individual Ni atom on a free-standing graphene membrane with one C vacancy, its 3 undercoordinated neighbours replaced by N by RPBE on r²SCAN+rVV10 geometries (remark: the same calculation in r2SCAN+rVV10 missed its lab check) → binding energy at the most stable site, relative to the free atom (positive = bound) 3.69 eV, penetration transition-state energy vs. free atom -2.50 eV, energy of the most strongly bound site measured from the adatom state on the pristine sheet -2.93 eV, energy of the penetration transition state referenced to the adatom on the pristine sheet -1.74 eV
single K atom on suspended single-layer 1T-ZrS2 with one V_S in the top face by rev-vdW-DF2 on r²SCAN+rVV10 geometries (remark: the same calculation in r2SCAN+rVV10 missed its lab check) → binding energy at the most stable site, relative to the free atom (positive = bound) 2.68 eV, penetration transition-state energy vs. free atom 1.18 eV, energy of the most strongly bound site measured from the adatom state on the pristine sheet 0.15 eV, energy of the penetration transition state referenced to the adatom on the pristine sheet 4.01 eV
single V atom on freestanding pristine monolayer 1H-WSe2 by r²SCAN+rVV10 (remark: this method missed its lab check; a lower state that displaces an atom of the sheet isn't counted) → binding energy at the most stable site, relative to the free atom (positive = bound) 1.59 eV, relative energy of the deepest site (zero: V atom in its bulk) 3.32 eV
one Ti atom on free-standing monolayer 1H-MoS2 with one S vacancy in the upper face by HSE06+rVV10 on r²SCAN+rVV10 geometries (remark: the same calculation in r2SCAN+rVV10 missed its lab check) → binding energy at the most stable site, relative to the free atom (positive = bound) 5.13 eV, energy of the most strongly bound site measured from the adatom state on the pristine sheet -2.91 eV
Cu in #225, W-Cl complex formed by replacing two Cu atoms with one W and one Cl, separated by 4.92 Å in a supercell with 108 lattice sites, nominal site-to-site distance 5.05 Å, 1 host atom adjacent to both by PBEsol on rescaled r²SCAN geometries (remark: the same calculation in r2SCAN missed its lab check on indium's pairs in Cu and Ag) → binding energy of the complex (positive if association is favoured) 0.081 eV
single Y atom on freestanding pristine monolayer 1H-TaS2 by rev-vdW-DF2 (remark: the same calculation in r2SCAN+rVV10 missed its lab check) → binding energy at the most stable site, relative to the free atom (positive = bound) 6.66 eV, penetration transition-state energy vs. free atom -2.69 eV, relative energy of the deepest site (zero: Y atom in its bulk) -2.43 eV, energy at the through-sheet saddle point with respect to bulk yttrium 1.54 eV
single Ir atom on freestanding monolayer 1H-MoSe2 with one Mo and three adjacent Se atoms removed from the upper face by rev-vdW-DF2 on r²SCAN+rVV10 geometries (remark: the same calculation in r2SCAN+rVV10 missed its lab check) → binding energy at the most stable site, relative to the free atom (positive = bound) 7.89 eV, energy of the most strongly bound site measured from the adatom state on the pristine sheet -4.73 eV
Al in #225, F_Al–N_i pair (with F off-center), pair at 2.72 Å in a cell of 108 lattice sites, no bridging host atoms, 3 Al in the first shell of F, 3 in that of N by PBEsol on rescaled r²SCAN geometries (remark: not checked against measurements; takes r2SCAN's k-mesh correction, which is too large for this functional; may include binding to the vacancy beside F; the interaction reaches far, so further shells and periodic images may matter) → binding energy of the complex (positive if association is favoured) -0.563 eV
single Na atom on freestanding InSe monolayer with one Se vacancy in the top Se layer by rev-vdW-DF2 on r²SCAN+rVV10 geometries (remark: the same calculation in r2SCAN+rVV10 missed its lab check) → binding energy at the most stable site, relative to the free atom (positive = bound) 1.86 eV, penetration transition-state energy vs. free atom 0.35 eV, energy of the most strongly bound site measured from the adatom state on the pristine sheet -0.52 eV, energy of the penetration transition state referenced to the adatom on the pristine sheet 1.70 eV
isolated Ag atom on suspended defect-free single-layer 2H-MoS2, strained 6% biaxially in tension by RPBE on r²SCAN+rVV10 geometries (remark: the same calculation in r2SCAN+rVV10 missed its lab check) → binding energy at the most stable site, relative to the free atom (positive = bound) 0.35 eV, penetration transition-state energy vs. free atom 2.30 eV
one In adatom on free-standing graphene with an isolated C vacancy at a biaxial tensile strain of 6% by RPBE on r²SCAN+rVV10 geometries (remark: the same calculation in r2SCAN+rVV10 missed its lab check) → binding energy at the most stable site, relative to the free atom (positive = bound) 2.80 eV, penetration transition-state energy vs. free atom -2.12 eV
one Rh atom on free-standing graphene with a six-atom hole (one ring) whose 6 rim atoms are replaced by N by rev-vdW-DF2 on r²SCAN+rVV10 geometries (remark: the same calculation in r2SCAN+rVV10 missed its lab check) → binding energy at the most stable site, relative to the free atom (positive = bound) 4.96 eV, energy of the most strongly bound site measured from the adatom state on the pristine sheet -3.19 eV
single Pt adatom on a free-standing pristine 1T-PtS2 monolayer by rev-vdW-DF2 on r²SCAN+rVV10 geometries (remark: the same calculation in r2SCAN+rVV10 missed its lab check) → binding energy at the most stable site, relative to the free atom (positive = bound) 3.48 eV, penetration transition-state energy vs. free atom -0.48 eV
one Zn atom on free-standing monolayer 1T-ZrS2 with two S vacancies, one in each face and as close as they can be by RPBE on r²SCAN+rVV10 geometries (remark: the same calculation in r2SCAN+rVV10 missed its lab check; the empty opening is metastable) → binding energy at the most stable site, relative to the free atom (positive = bound) 0.37 eV, penetration transition-state energy vs. free atom 0.59 eV, energy of the most strongly bound site measured from the adatom state on the pristine sheet -0.76 eV, energy of the penetration transition state referenced to the adatom on the pristine sheet 0.20 eV
isolated Mo atom on free-standing monolayer 1H-MoS2 stretched biaxially by 6%, with two closest-spaced S vacancies on opposite faces by RPBE on r²SCAN+rVV10 geometries (remark: the same calculation in r2SCAN+rVV10 missed its lab check) → binding energy at the most stable site, relative to the free atom (positive = bound) 4.51 eV, penetration transition-state energy vs. free atom -3.33 eV, energy of the most strongly bound site measured from the adatom state on the pristine sheet -3.14 eV, energy of the penetration transition state referenced to the adatom on the pristine sheet -1.96 eV
isolated gold atom on a free-standing hexagonal BN monolayer with a quadruple vacancy, formed by removing one N atom and the three atoms bonded to it by r²SCAN+rVV10 (remark: this method missed its lab check) → binding energy at the most stable site, relative to the free atom (positive = bound) 5.27 eV, relative energy of the deepest site (zero: Au atom in its bulk) -1.45 eV, energy of the most strongly bound site measured from the adatom state on the pristine sheet -4.73 eV